Simulation summary

Q: What does HISS give for interstitial F near the interface of amorphous HfO2 on amorphous In3GaZn2O8 (0.6 Å into the amorphous HfO2 from interface 2, bonded to 1 Hf at charge +1, bonded to 2 Hf at charge -1) (remark: one site in one model; includes a wider rearrangement of the stack; involves a charge at which the stack's own anions bond to each other; not converged with the cell's size; the same calculation in HSE06 missed its lab check)?
A: The effective electron correlation energy, U_eff, of the defect in charge state 0 is -0.79 eV.

Task: estimate the optB86b-vdW result for monolayer GaSe-type AlSe on a polar α-In<sub>2</sub>Se<sub>3</sub>-type Ga<sub>2</sub>Se<sub>3</sub> monolayer (1×1 on 1×1 cells, the polar layer strained to fit, as the polar layer's dipole switches from away from GaSe-type AlSe to toward it) (remark: not checked against measurements; sensitive to the choice of valence shells).
Answer: energy change per unit area 0.79 meV/Å^2

Task: estimate the ωB97X-D3(BJ) result for the saddle point for the gas-phase SnH<sub>2</sub>(CH<sub>3</sub>)<sub>2</sub> + BH<sub>3</sub> → SnH<sub>3</sub>(CH<sub>3</sub>) + BH<sub>2</sub>CH<sub>3</sub> ligand-exchange reaction (on the singlet potential energy surface).
Answer: B-C distance (forming bond) 2.01 Å and forming-bond B-C Mayer BO 0.46

Task: estimate the r2SCAN+rVV10 result for the reaction NMe2* → NMe* + CH3* (ligand's decomposition on a metal; following HNMe2 → NMe2* + H) on bare W(110) (1.13 nm² cell) (remark: not checked against measurements).
Answer: E<sub>act</sub> 1.35 eV and reverse barrier 2.96 eV

Q: What does TASK give for V_N defect in the interface region of Si<sub>2</sub>N<sub>2</sub>O on Si(001) (2.4 Å deep in the a-Si<sub>2</sub>N<sub>2</sub>O layer measured from interface 1, bonded to 3 Si) (remark: one site in one model; a metastable level in HSE06; the same calculation in HSE06 missed its lab check)?
A: The trap energy E<sub>T</sub> − E<sub>V</sub> for the 0/-1 transition, referenced to the Si valence band is 0.58 eV.

Task: estimate the r2SCAN ΔSCF on r2SCAN+rVV10 geometries result for an N atom (in Cl5H5HfN3Si2; bonded to 2 H, Si and Hf; donating an H bond to Cl) of the adsorbed product of the step Hf-N-H* + Si2Cl6 → Hf-N-Si(SiCl3)Cl2* + HCl (earlier: HfCl4 binds at N-H and loses Cl as HCl, then NH3 replaces the grafted group's Cl with NH2, releasing HCl (three times); SiCl3 = trichlorosilyl) on β-Si<sub>3</sub>N<sub>4</sub>(0001) (6.0 NH<sub>2</sub>/nm², 6.0 NH/nm²) (at a coverage of 0.67/nm²) (remark: its lab check passed, but had no case like this; the product may have lower forms).
Answer: N 1s BE (vs. E<sub>vac</sub> of the adsorbate-free surface, one-point calibration to experiment) 402.04 eV, N 1s core-level shift with respect to the substrate line 1.62 eV, initial-state part of BE(N 1s) − BE(substrate N 1s) 0.89 eV and final-state component of the N 1s CLS (referenced to the substrate line) 0.73 eV

Task: estimate the HSE06 on r2SCAN geometries result for an O atom (bonded to 4 Zn at 1.92 to 2.11 Å) in a-InZnO (In:Zn = 1:5) (defect-free, melt-quenched sample 4) (remark: such values missed their lab check; a learned potential made the glass).
Answer: ¹⁷O QCC (C_Q) -1.98 MHz

Q: What does rev-vdW-DF2 give for the transition state of carbon in-diffusion at the (100) surface of molybdenum (carbon coverage 1.3 nm⁻², connecting the most favorable sites at most 2.15 Å and 2.15–4.3 Å beneath the surface)?
A: The maximum host-atom displacement Δr<sub>max</sub> is 0.37 Å and the host deformation energy is 1.63 eV.

Q: What does harmonic transition-state theory on r2SCAN+rVV10//rev-vdW-DF2 give for the reaction CFO* → CF* + O* on Pt(111) (remark: the same calculation in rev-vdW-DF2 missed its lab check on barriers)?
A: The log10 k<sub>fwd</sub> (s⁻¹) at 200 °C is -11.6, the log10 k<sub>fwd</sub> (s⁻¹) at 300 °C is -7.6, the log10 k<sub>fwd</sub> (s⁻¹) at 400 °C is -4.7 and the log10 k<sub>b</sub> (s⁻¹ per site, unit coverages) at 300 °C is -4.4.

Task: estimate the HISS result for an As dangling bond backed by one each of As, Ga and In, with an OH group added, near the interface of Al<sub>2</sub>O<sub>3</sub> on As-terminated In<sub>0.5</sub>Ga<sub>0.5</sub>As(001) (in the In<sub>0.5</sub>Ga<sub>0.5</sub>As layer, 1.3 Å from its lower arsenic-terminated (001) boundary with Al<sub>2</sub>O<sub>3</sub> (interface 2)) (remark: one site in one model; a metastable level in HSE06; a lower structure may be missing; the passivant also bonds to other atoms; the passivant doesn't stay bonded at the defect; the defect moves or rebonds away from this site; its depth differs with its charge; the same calculation in HSE06 missed its lab check).
Answer: thermodynamic charge transition level ε(0/-1) referenced to the In<sub>0.5</sub>Ga<sub>0.5</sub>As valence band maximum 0.55 eV

Task: estimate the r2SCAN-D4/SMD//B3LYP-D4 result for the Si–O bond-breaking reaction between H<sub>3</sub>PO<sub>4</sub> and Si(OH)<sub>3</sub>-OH with participation of H<sub>3</sub>O⁺ under aqueous conditions (3 extra explicit H2O, [preassociated etchant] = 1 M, associative alternative to the lowest-energy path found) (remark: this method missed its lab check).
Answer: Δ‡G at 25 °C (greatest increase from the reactants or any preceding local minimum) 61.6 kJ mol⁻¹

Q: What does LAK on r2SCAN geometries give for an In atom (bonded to 5 O; 3.49 Å from the defect) at interstitial H (charge -1; as H on metal; nearest metals Zn at 1.7 Å, Zn at 1.7 Å, Ga at 2.6 Å, Ga at 3.1 Å and In at 3.3 Å) in a-In–Ga–Zn–O with cation ratio In:Ga:Zn = 1:4:1 (remark: such values missed their lab check, which had only other elements; a learned potential made the glass; usually not the lowest form at this charge)?
A: The ¹¹⁵In quadrupolar coupling constant C_Q is 372 MHz.

Q: What does rev-vdW-DF2 give for HCOOH* dissociation to CHOH* + O* on O/Ru(0001) with an initial coverage of 9.8 O atoms/nm² (1.02 nm² surface supercell) (remark: the barrier may be too high, as the path starts above the reactants' lowest state)?
A: The stretched O-C bond length in the TS geometry (bond breaking) is 2.13 Å, the TS imaginary mode frequency with a frozen slab (absolute value) is 249 cm^-1, the Q<sub>ads</sub>^TS (Bader, net) is -0.49 e and the E<sub>ZPE</sub>(TS) − E<sub>ZPE</sub>(IS) is -0.05 eV.

Task: estimate the HSE06-D3(BJ)//r2SCAN+rVV10 result for a neutral Te atom on Si's site in H-terminated Si(111) (surface cell area 1.15 nm²) (remark: r2SCAN+rVV10 missed its lab check).
Answer: E<sub>seg</sub>(8→1) (negative = favourable) 0.98 eV, ΔE<sub>seg</sub> from layer 8 to layer 4 (negative values favour segregation) 0.07 eV and 8th-to-top-layer segregation energy including loss of the site's H as ½ H<sub>2</sub>(g), negative if favoured -1.53 eV

Q: What does HSE06 hybrid DFT give for an H interstitial near the interface of pseudomorphic Al<sub>0.5</sub>Ga<sub>0.5</sub>N with GaN(0001) (0.1 Å into the Al0.5Ga0.5N from interface 2, the N face, (000-1), of GaN against Al0.5Ga0.5N, bonded to 1 Ga + 1 N at charge +1, bonded to 2 Al + 1 Ga at charge -1) (remark: one site in one model; this method missed its lab check; includes rebonding)?
A: The ΔQ between the relaxed geometries of charge states +1 and -1 is 7.5 amu^½ Å.

Q: What does r2SCAN on HSE06 geometries give for N substituting for P adjacent to O substituting for P (NP–OP) in cubic gallium monophosphide (charge 0, spin 1/2, about Cs symmetry, nucleus: Ga with 1 N at 2.05 Å and 2 P at 2.43 Å, with the most spin)?
A: The Voronoi spin population of the atom is 0.410 electrons.